Computed values

## RuCu (space group P-6m2, #187)
DFT (PBEsol) results
basal-plane ρλ: 4.136 10⁻¹⁶ Ω m²
ρλ product along [001]: 5.863 10⁻¹⁶ Ω m²

## CNb2 (space group P-3m1, #164)
DFT (PBEsol) results
basal-plane ρλ: 18.75 10⁻¹⁶ Ω m²
ρλ product along [001]: 19.39 10⁻¹⁶ Ω m²
νH: 0.387
vL (polycrystal): 6.262 km s⁻¹
isotropic aggregate VS: 2.693 km s⁻¹
θD^el: 377.8 K
experiment: CNb2 (phase not stated): Debye temperature 411 K

## InAuPdSn (space group P3m1, #156)
DFT (PBEsol) results
basal-plane ρλ: 8.290 10⁻¹⁶ Ω m²
ρλ product along [001]: 13.16 10⁻¹⁶ Ω m²

## B11 TiCu
DFT (PBEsol) results
basal-plane ρλ: 9.457 10⁻¹⁶ Ω m²
ρλ product along [001]: 13.53 10⁻¹⁶ Ω m²

## PdTe2 (space group P-3m1)
DFT-LDA results
basal-plane ρλ: 11.90 10⁻¹⁶ Ω m²
ρλ product along [001]: 13.13 10⁻¹⁶ Ω m²

## hcp titanium
DFT (PBEsol) results
basal-plane ρλ: 12.37 10⁻¹⁶ Ω m²
ρλ product along [001]: 9.752 10⁻¹⁶ Ω m²

## dititanium nitride (space group R-3m, #166)
DFT (PBEsol) results
basal-plane ρλ: 10.02 10⁻¹⁶ Ω m²
ρλ product along [001]: 7.009 10⁻¹⁶ Ω m²

## InAu2Sb (space group P-6m2)
DFT (PBE) results
basal-plane ρλ: 11.85 10⁻¹⁶ Ω m²
ρλ product along [001]: 15.30 10⁻¹⁶ Ω m²

## ordered Zr0.5Ti0.5N (space group P4/mmm, #123)
DFT (PBE) results
basal-plane ρλ: 6.592 10⁻¹⁶ Ω m²
ρλ product along [001]: 6.356 10⁻¹⁶ Ω m²

## bct indium, at p = 2 GPa
PBE+D4 results
basal-plane ρλ: 6.522 10⁻¹⁶ Ω m²
ρλ product along [001]: 7.401 10⁻¹⁶ Ω m²

## TaWMo (space group I4mm)
DFT (PBEsol) results
basal-plane ρλ: 8.858 10⁻¹⁶ Ω m²
ρλ product along [001]: 10.59 10⁻¹⁶ Ω m²

## YAg2 (space group I4/mmm)
DFT (PBEsol) results
basal-plane ρλ: 14.99 10⁻¹⁶ Ω m²
ρλ product along [001]: 17.74 10⁻¹⁶ Ω m²

## HfNbCN (space group P3m1, #156)
DFT (PBE) results
basal-plane ρλ: 40.55 10⁻¹⁶ Ω m²
ρλ product along [001]: 17.28 10⁻¹⁶ Ω m²

## NbCrGe (space group P3m1, #156)
DFT (PBEsol) results
basal-plane ρλ: 12.50 10⁻¹⁶ Ω m²
ρλ product along [001]: 13.71 10⁻¹⁶ Ω m²

## dicalcium nitride (space group R-3m, #166)
DFT-LDA results
basal-plane ρλ: 21.71 10⁻¹⁶ Ω m²
ρλ product along [001]: 218.4 10⁻¹⁶ Ω m²

## tetragonal cesium superoxide, at p = 0.5 GPa
DFT (PBE) results
basal-plane ρλ: 24.39 10⁻¹⁶ Ω m²
ρλ product along [001]: 8.512 10⁻¹⁶ Ω m²

## NiRu2 (space group I4/mmm)
DFT (PBEsol) results
basal-plane ρλ: 4.106 10⁻¹⁶ Ω m²
ρλ product along [001]: 7.343 10⁻¹⁶ Ω m²

## 1T-TiTe2 (space group P-3m1)
PBE+D3(BJ) results
basal-plane ρλ: 15.94 10⁻¹⁶ Ω m²
ρλ product along [001]: 46.66 10⁻¹⁶ Ω m²

## TiNbC2 (space group R-3m, #166)
DFT (PBE) results
basal-plane ρλ: 10.15 10⁻¹⁶ Ω m²
ρλ product along [001]: 9.766 10⁻¹⁶ Ω m²

## hcp cadmium (space group P63/mmc, #194)
RPBE results
basal-plane ρλ: 9.977 10⁻¹⁶ Ω m²
ρλ product along [001]: 10.77 10⁻¹⁶ Ω m²

## AlCu (space group P4/mmm, #123)
DFT (PBE) results
basal-plane ρλ: 9.018 10⁻¹⁶ Ω m²
ρλ product along [001]: 6.406 10⁻¹⁶ Ω m²

## VNbCN (space group R3m, #160), lattice fixed to that of TaNbCN
DFT (PBEsol) results
basal-plane ρλ: 8.335 10⁻¹⁶ Ω m²
ρλ product along [001]: 18.82 10⁻¹⁶ Ω m²

## ordered In0.5Ga0.5As (space group R-3m, #166), lattice fixed to that of InGaTe2
DFT (PBEsol) results
basal-plane ρλ: 9.181 10⁻¹⁶ Ω m²
ρλ product along [001]: 9.595 10⁻¹⁶ Ω m²

## 1T-platinum diselenide (space group P-3m1, #164), at p = 1 GPa
PBE+D3(BJ) results
basal-plane ρλ: 26.45 10⁻¹⁶ Ω m²
ρλ product along [001]: 30.18 10⁻¹⁶ Ω m²